GW (G₀W₀@r2SCAN) run on langasite-type La3Ga5SnO14 finished: calculated band-gap energy = 5.47 eV [experimental value: band gap 4.6 eV (langasite family)]
HSE06 hybrid DFT run on In3GaAs2Sb2 in C2/m, no. 12 finished: calculated band-gap energy = 0.00 eV
HSE12s run on intermetallic Sc3CoCu2 in Cmmm, no. 65 finished: calculated band-gap energy = 0.00 eV
DFT (PBEsol) run on (010) MgCu2SiSSe3 surface in Cm, no. 8, t_film = 7.9 Å finished: calculated band-gap energy = 1.76 eV
HSE06 hybrid DFT run on K2AgAuZrTe4 in C222, no. 21 finished: calculated band-gap energy = 2.02 eV
HSE03 run on Ag3AsSe4 in Pmn21, no. 31 finished: calculated band-gap energy = 0.74 eV
DFT (PBEsol) run on intermetallic Pt2AlIn2 in Cm, no. 8 finished: calculated band-gap energy = 0.00 eV
HSE06 hybrid DFT run on (110) intermetallic HfTa5Mo4 surface in P4/mmm, no. 123, t_film = 4.5 Å finished: calculated band-gap energy = 0.00 eV
r2SCAN meta-GGA run on Mn2TiS4 in C2/m finished: calculated band-gap energy = 0.00 eV
HSE06 hybrid DFT run on (010) Hf3BSe3 surface in P21/m, no. 11, t_film = 8.9 Å finished: calculated band-gap energy = 0.00 eV
DFT (PBEsol) run on (100) intermetallic Pd2Cu2InSn surface in I4mm, no. 107, t_film = 7.5 Å finished: calculated band-gap energy = 0.00 eV
HSE06 hybrid DFT run on cadmium zinc oxide CdZn2O3 in I-4m2, no. 119, (100) slab, t_film = 5.0 Å finished: calculated band-gap energy = 2.20 eV